Simulation summary

Crystal  Case  Functional  Remark  Result
bare amorphous InGaZnO4  surface O atom (bonded to Ga and In, and to In of the adsorbate; 0.8 Å below the adsorbate-free surface's top heavy atom; one of 2 alike) beside reacted InEt3 (split into C4H10In (on O) and C2H5 (on In)), coverage 0.86 per nm²  HSE06 ΔSCF on r2SCAN+rVV10 geometries  its lab check passed, but had no case like this; one small patch, and a learned potential made the glass; other products may be lower  BE(O 1s) relative to E_vac of the surface prior to adsorption (single-line experimental calibration) 536.01 eV; EB(O 1s) − EB(substrate O 1s) -0.04 eV
O-covered Ir(111) (0.25 ML, fcc sites, 2×2)  O atom (in CO; bonded to C; one of 2 alike) of reacted W(CO)6 (split into C4O4W (on Ir and O) and 2 × CO (on Ir)), surface concentration Γ = 0.98 nm⁻²  r2SCAN ΔSCF on r2SCAN+rVV10 geometries  its lab check passed, but had no case like this; other products may be lower  binding energy of the O 1s photoemission line (zero at the Fermi level, calibrated using one measured line) 532.02 eV
(101) surface of α-cristobalite SiO2 with a single-silanol density of 4.9 nm⁻²  O atom (in a molecule with no bond to the surface; bonded to S; accepting 2 H bonds from O) of intact adsorbed MeSO3H, surface concentration Γ = 0.61 nm⁻²  HSE06 ΔSCF on r2SCAN+rVV10 geometries  its lab check passed, but had no case like this  BE(O 1s) relative to E_vac of the surface prior to adsorption (single-line experimental calibration) 537.98 eV; EB(O 1s) − EB(substrate O 1s) 0.02 eV
hydroxylated (111) surface of MgO with a bridging OH coverage of 13.1 nm⁻²  surface O atom (bonded to 3 Mg, and to Hf of the adsorbate; 0.1 Å above the adsorbate-free surface's top heavy atom) beside the adsorbed product of the step O-H* + HfCl4 → O-HfCl3* + HCl, surface concentration Γ = 1.09 nm⁻²  PBEsol ΔSCF on r2SCAN+rVV10 geometries  its lab check passed, but had no case like this; the product may have lower forms  BE(O 1s) relative to E_vac of the surface prior to adsorption (single-line experimental calibration) 532.69 eV; EB(O 1s) − EB(substrate O 1s) 0.33 eV
4H-SiC(0001) with a full monolayer of hydrogen atop the surface silicon atoms  O atom (bonded to C and Si of the surface) of adsorbed atomic O, surface concentration Γ = 1.02 nm⁻²  HSE06 ΔSCF on r2SCAN+rVV10 geometries  at best metastable, as a reacted form is lower; a bond of the surface opens  BE(O 1s) relative to E_vac of the surface prior to adsorption (single-line experimental calibration) 536.72 eV
amorphous Al2O3 on amorphous InGa3Zn2O8  mean line of the regular O atoms inside the amorphous InGa3Zn2O8 in a stack  HSE06 ΔSCF  one small model of the interface  energy of the O 1s core level below the valence band maximum (VBM) of amorphous InGa3Zn2O8, calibrated to a single measured line 528.02 eV
bare (110) face of NiAl  O atom (bonded to S, and to Al of the surface) of intact adsorbed SO2, surface concentration Γ = 1.08 nm⁻²  RPBE ΔSCF on r2SCAN+rVV10 geometries  its lab check passed, but had no case like this  binding energy of the O 1s photoemission line (zero at the Fermi level, calibrated using one measured line) 530.89 eV
pristine Rh(111)  O atom (in C2CoNO3; bonded to N) of reacted Co(CO)3(NO) (split into C2CoNO3 (on Rh) and CO (on Rh)), surface concentration Γ = 1.01 nm⁻²  PBEsol ΔSCF on r2SCAN+rVV10 geometries  its lab check passed, but had no case like this; other products may be lower; a charge-transfer final state, so the main line may lie higher  binding energy of the O 1s photoemission line (zero at the Fermi level, calibrated using one measured line) 532.42 eV
bare (110) face of RuAl  O atom (bonded to C and Si) of intact adsorbed Si(OEt)4, surface concentration Γ = 1.00 nm⁻²  PBEsol ΔSCF on r2SCAN+rVV10 geometries  its lab check passed, but had no case like this; at best metastable, as a reacted form is lower  binding energy of the O 1s photoemission line (zero at the Fermi level, calibrated using one measured line) 531.84 eV
amorphous HfO2 with a surface OH density of 6.7 nm⁻²  O atom (bonded to C, and to Hf of the surface) of intact adsorbed benzaldehyde, surface concentration Γ = 0.84 nm⁻²  PBEsol ΔSCF on r2SCAN+rVV10 geometries  its lab check passed, but had no case like this; one small patch, and a learned potential made the glass  BE(O 1s) relative to E_vac of the surface prior to adsorption (single-line experimental calibration) 537.10 eV; EB(O 1s) − EB(substrate O 1s) 2.59 eV
bare (110) face of RuO2  surface O atom (bonded to 3 Ru; 2.4 Å below the surface's top heavy atom; one of 6 alike)  PBEsol ΔSCF on r2SCAN+rVV10 geometries  -  binding energy of the O 1s photoemission line (zero at the Fermi level, calibrated using one measured line) 529.63 eV; EB(O 1s) − EB(substrate O 1s) -0.20 eV
amorphous Al2O3 with a surface OH density of 7.2 nm⁻²  surface O atom (bonded to H and 2 Al; donating an H bond to O; 1.3 Å below the surface's top heavy atom)  r2SCAN ΔSCF on r2SCAN+rVV10 geometries  one small patch, and a learned potential made the glass; the surface is metastable, as it has a lower form  O 1s binding energy (referenced to the vacuum level, calibrated to one measured line) 537.32 eV; EB(O 1s) − EB(substrate O 1s) 1.29 eV; O 1s BE shift from the substrate line (initial-state part only) 0.54 eV; relaxation contribution to the O 1s chemical shift with respect to the substrate peak 0.75 eV
bare W(110)  O atom (bonded to C; one of 3 alike) of intact adsorbed Mo(CO)6, coverage 0.88 per nm²  RPBE ΔSCF on r2SCAN+rVV10 geometries  its lab check passed, but had no case like this; at best metastable, as a reacted form is lower; a charge-transfer final state, so the main line may lie higher  binding energy of the O 1s photoemission line (zero at the Fermi level, calibrated using one measured line) 532.74 eV
NiSi(010) (clean surface, Pnma indexing, b = shortest axis)  O atom (in C4H10AlO; bonded to C and Al, and to Si of the surface) of reacted AlMe2(OiPr) (split into C4H10AlO (on Ni and Si) and CH3 (on Si)), surface concentration Γ = 0.44 nm⁻²  RPBE ΔSCF on r2SCAN+rVV10 geometries  its lab check passed, but had no case like this; the thin slab distorts; the surface is metastable, as it has a lower form; other products may be lower  binding energy of the O 1s photoemission line (zero at the Fermi level, calibrated using one measured line) 532.46 eV
metal-insulator-metal structure with Mo(110) electrodes and an amorphous Al2O3 dielectric  O atom (bonded to 2 Al at 1.70 to 1.80 Å and 1 Mo at 2.37 Å; 2.4 Å into the amorphous Al2O3 from the electrode's outer plane) in a stack  LAK ΔSCF on r2SCAN geometries  atoms' shifts narrowly missed their lab check; one small model of the interface; the stack has a lower, rebuilt form; the oxide's binding energies are probably too high  oxygen 1s photoelectron binding energy Eb below the Fermi level, calibrated to one experimental reference line 530.68 eV
pristine Cu(111)  O atom (bonded to H and C, and to Cu of the surface) of intact adsorbed iPrOH, surface concentration Γ = 1.14 nm⁻²  PBEsol ΔSCF on r2SCAN+rVV10 geometries  -  binding energy of the O 1s photoemission line (zero at the Fermi level, calibrated using one measured line) 532.67 eV
monoclinic HfO2(010) between Pt(111) electrodes  mean line of the regular O atoms 3 to 5.5 Å from the metal in the monoclinic HfO2(010) in a stack  PBEsol ΔSCF on r2SCAN geometries  one small model of the interface; the oxide's binding energies are probably too high  oxygen 1s photoelectron binding energy Eb below the Fermi level, calibrated to one experimental reference line 530.38 eV
gaseous dicarbonyl(cyclopentadienyl)cobalt (CoCp(CO)2)  O atom (bonded to C; one of 2 alike), isolated gas-phase molecule  PBEsol ΔSCF on r2SCAN+rVV10 geometries  -  O 1s binding energy (referenced to the vacuum level, calibrated to one measured line) 539.08 eV; O 1s binding energy shift relative to O bonded to 2 H in gas-phase H2O -0.82 eV
hydroxylated wurtzite ZnO(0001) (5.6 bridging OH/nm²)  surface O atom (bonded to 2 H and Zn; donating an H bond to Cl, donating an H bond to O; 0.7 Å above the adsorbate-free surface's top heavy atom) beside reacted SiCl4 (split into Cl3Si (on O) and Cl (on Zn)), surface concentration Γ = 0.92 nm⁻²  PBEsol ΔSCF on r2SCAN+rVV10 geometries  its lab check passed, but had no case like this; the slab has an unscreened polarization field; the slab's own field lowers the top's lines by roughly 0.2 eV against the substrate's; other products may be lower  BE(O 1s) relative to E_vac of the surface prior to adsorption (single-line experimental calibration) 536.26 eV; EB(O 1s) − EB(substrate O 1s) 2.73 eV
OH/H-terminated Si(100)-(2×1) (one of each per dimer, all OH on the same side of the dimer row)  O atom (in CH4O2S, which has no bond to the surface; bonded to S) of reacted MeSO3H (split into CH4O2S (with no bond to the surface) and O (on Si)), surface concentration Γ = 0.85 nm⁻²  r2SCAN ΔSCF on r2SCAN+rVV10 geometries  its lab check passed, but had no case like this; other products may be lower  BE(O 1s) relative to E_vac of the surface prior to adsorption (single-line experimental calibration) 535.38 eV
pristine (110) facet of rutile-type GeO2  surface O atom (bonded to 2 Ge; level with the surface's top heavy atom; one of 6 alike)  HSE06 ΔSCF on r2SCAN+rVV10 geometries  its lab check passed, but had no case like this  O 1s binding energy (referenced to the vacuum level, calibrated to one measured line) 536.54 eV; EB(O 1s) − EB(substrate O 1s) -1.52 eV
pristine anatase TiO2(101)  O atom (in MoO2; bonded to Mo, and to Ti of the surface) of the adsorbed product of the step MoO2Cl* → MoO2* + Cl* (earlier: MoO2Cl2 dissociates at its bond to Cl), surface concentration Γ = 0.86 nm⁻²  PBEsol ΔSCF on r2SCAN+rVV10 geometries  its lab check passed, but had no case like this; the product may have lower forms  BE(O 1s) relative to E_vac of the surface prior to adsorption (single-line experimental calibration) 535.93 eV; EB(O 1s) − EB(substrate O 1s) 0.26 eV
monoclinic HfO2(010) sandwiched between TiN(001) electrodes with an excess of 3.7 O atoms/nm²  O atom (bonded to 1 Nb at 1.94 Å and 2 Hf at 2.05 to 2.24 Å; bonded to the added Nb; 4.3 Å into the monoclinic HfO2(010) from the electrode's outer plane) at Nb on Hf's site (2.9 Å into the monoclinic HfO2(010) from the electrode's outer plane) in a stack  r2SCAN ΔSCF  atoms' shifts narrowly missed their lab check; one small model of the interface; the oxide's binding energies are probably too high  oxygen 1s photoelectron binding energy Eb below the Fermi level, calibrated to one experimental reference line 530.56 eV
Mo(110), with half a layer of O in threefold hollows (2×1)  surface O atom (bonded to 3 Mo, and to W of the adsorbate; 0.1 Å above the adsorbate-free surface's top heavy atom) beside reacted W(CO)6 (split into C5O5W (on Mo and O) and CO (on Mo)), coverage 0.89 per nm²  PBEsol ΔSCF on r2SCAN+rVV10 geometries  its lab check passed, but had no case like this; other products may be lower  binding energy of the O 1s photoemission line (zero at the Fermi level, calibrated using one measured line) 531.07 eV